Simulation summary

formula & space group & case & functional & remark & result & experiment \\
\hline
W2Pt2Se5Te3 & P3m1 & - & r²SCAN+rVV10 & - & ΔH_f -0.2 eV/atom & - \\
Fe8Co3Pt2Ni3 & Amm2 & +1.6% biaxial strain in the (100) plane & r²SCAN & - & net magnetization 1.9 μB/atom & - \\
LiFeSn2O6 & R3 & parallel spin configuration & SCAN+rVV10 & - & net magnetization 0.5 μB/atom & - \\
S & Pnnm & - & GLLB-SC & - & theoretical minimum direct energy gap 3.625 eV & - \\
Pb3O4 & P2_1/c & at the lattice parameters of Sn3O4 & HSE & - & theoretical bandgap 2.8 eV & unstrained Pb3O4 (P42/mbc): band gap 2.1 eV (diffuse reflectance spectroscopy) \\
TiLiAu & I4mm & - & GGA-PBEsol & not the ground state & V/N 15 A^3/atom & - \\
Ge5SSe3Te & R3m & - & r²SCAN & - & theoretical bandgap 0.4 eV & - \\
Al5N3As2 & I4/mmm & - & r²SCAN & - & D_calc 4.174 g/cm^3; average distance from each atom to its closest neighbor 2.035 Å; unit-cell parameter a 3.198 Å; c-axis lattice parameter 25.42 Å; average Al-site bond length (first coordination sphere) 2.082 Å & - \\